With ωB97M-V/C-PCM//B3LYP-D4 with no outer waters, we obtain for the binding of the NCS⁻ anion to [Cu(H2O)6]²⁺ yielding [Cu(NCS)(H2O)5]⁺ + H2O in water (ligand, in any protonation state: thiocyanate) (remark: the same calculation in ωB97M-V/SMD missed its lab check) a log10 of the complex formation constant at 25 °C of 8.6.
Calculations on CH2N_ads → CH2_ads + N_ads on silicon-terminated TiSi2(111) with the C54 structure with harmonic transition-state theory on optB88-vdW//rev-vdW-DF2 (remark: the same calculation in rev-vdW-DF2 missed its lab check on barriers) yield a log10 of the forward rate coefficient in s⁻¹ at 200 °C of 6.0, a log10 of the forward rate coefficient in s⁻¹ at 300 °C of 7.2, a log10 of the forward rate coefficient in s⁻¹ at 400 °C of 8.1 and a 300 °C reverse rate constant per site at unit coverages, log10(k/s⁻¹) of 0.4.
Calculations on the reaction Si-CH3 + H2 → Si-H + CH4 of one molecule with one Si-CH3 bond in low-k organosilicate glass (SiCOH) with a 1:3 CH3:Si ratio (Si30C10O55H30 supercell) (attack on Si bonded to 3 O and 1 C, cleaving one typical 1.83 Å bond to C that carries 3 H and 1 Si, at 110°, 111° and 112° to that bond) with transition-state theory on r2SCAN+rVV10 (remark: not checked against measurements; the glass is a bond-switching model; other bonds change too; no tunnelling or back reaction) yield a decadic logarithm of the kinetic prefactor in s⁻¹ with the zero-point vibrational term at 25 °C of 10.3, a log₁₀ of the elementary-step rate constant in s⁻¹ once the molecule has reached the bond, at 400 °C of -11.6, a log10 of the reaction rate per bond in s⁻¹ at 400 °C, in equilibrium with the gas at 1 bar of -16.0, a decadic logarithm of the kinetic prefactor in s⁻¹ with the zero-point vibrational term at 400 °C of 10.4, a log₁₀ of the elementary-step rate constant in s⁻¹ once the molecule has reached the bond, at 900 °C of -2.4 and a log10 of the reaction rate per bond in s⁻¹ at 900 °C, in equilibrium with the gas at 1 bar of -6.4.
With rev-vdW-DF2, we obtain for the reaction H2* → 2 H* on Ir(111) precovered with 2.9 CH2CHCH2 per nm² (1.03 nm² cell) (remark: not checked against measurements) a ΔEr (each adsorbed species calculated separately) of -0.95 eV.
Calculations on the fcc Rh Σ9 (221)[1-10] symmetrical tilt grain boundary containing S (with 1.15 solute atoms per square nanometre) with DFT (r2SCAN) (remark: this method missed its lab check) yield a most negative segregation energy among the sites, from the most stable site in bulk Rh (negative = attractive) of -1.64 eV.
With DFT (r2SCAN), we obtain for Cl incorporated on the C sublattice complexed with N incorporated on the C sublattice (ClC–NC) in 4H-silicon carbide (4H polytype, charge 0, C1 symmetry, atom: the defect's N, with 3 Si as neighbours) (remark: the structure may be metastable in r2SCAN) an Einstein wavenumber ν̃_E in the stiffest direction with the remaining atoms held fixed of 794 cm-1, a single-atom vibrational frequency along the axis of intermediate stiffness with all other atoms frozen of 786 cm-1 and a lowest vibrational wavenumber from the single-atom partial Hessian (all other atoms frozen) of 361 cm-1.
With DFT (r2SCAN), we obtain for an In atom (neighbours O at 2.02, 2.03, 2.09 and 2.16 Å; nearest metal In at 3.23 Å; 2.1 Å from the defect) at an O vacancy (charge +2; the missing O was bonded to 3 In; nearest metals In at 2.1 Å, In at 2.2 Å, In at 2.3 Å, In at 3.2 Å and In at 3.3 Å) in a-InGaZnO (In:Ga:Zn = 3:1:1) (remark: not checked against measurements; a learned potential made the glass; without the cell's charged background, about 0.2 eV higher per unit of positive charge; with the core hole its sign may differ) an initial-state ΔBE(In 1s) vs. the In mean in the defect-free film of 0.51 eV and an In 1s BE shift (initial state only, same atom, defective minus pristine) of 0.83 eV.
Calculations on the reaction Cu(hfac)(vtms)(g) + 3 AlH3(N(CH3)3)(g) → CuAl2(s) + AlH2(hfac)(g) + vtms(g) + 3 N(CH3)3(g) + 7/2 H2(g) (hfac: hexafluoroacetylacetonate, vtms: vinyltrimethylsilane, SiC5H12) with ωB97M-V with measured sublimation enthalpies and rev-vdW-DF2's formation energy of the solid (remark: this method missed its lab check) yield a reaction enthalpy ΔH at T = 298 K of -1.19 eV.
With ωB97X-D3(BJ), we obtain for the transition state of the gas-phase reaction Hf(MeCp)2(CH3)2 + B(OH)(OSiH3)2 → Hf(OB(OSiH3)2)(MeCp)2(CH3) + CH4 (singlet path; second reactant: a molecular model of boron's hydroxyl; surface modeled: silica) a magnitude of ν_imag of 543 cm-1, a d(Hf–H) of the additional bond between the reactants of 2.19 Å, an order of the additional hafnium-hydrogen bond between the two reacting species from Mayer analysis of 0.14 and a total Hirshfeld charge of the reactant 1 fragment of 0.11 e.
With ωB97M(2)//PBE0-D3(BJ), we obtain for the gas-phase reaction TaCl(OiPr)4 → TaCl(OiPr)3 + OiPr (remark: not checked against measurements) a bond dissociation enthalpy at 298 K of 451.2 kJ mol⁻¹.
Calculations on polar orthorhombic (Pca21) HfO2 with Ca on 3.12% of the cation sites and compensating vacancies on 1.56% of the O sites (εxx = εyy = -1% referred to the polar phase's (001) plane, this phase's own lowest-energy orientation, one SQS realization, Hf31CaO63) with HSE06 on r2SCAN+rVV10 geometries (remark: not checked against measurements) yield a highest occupied energy level vs. that of the ferroelectric Pca2_1 film, aligned on the anions of 0.00 eV and a conduction-band-minimum shift from the polar Pca21 film's value, anion-aligned of 0.00 eV.
With B3LYP-D4/C-PCM with no outer waters, we obtain for aqueous-phase [Pd(OH)2(H2O)4]2+ (octahedral, spin multiplicity 1) a d(Pd–OH) of 1.926 Å, a shortest Pd–OH2 bond length of 2.009 Å and a maximum Pd–O(water) bond length of 2.106 Å.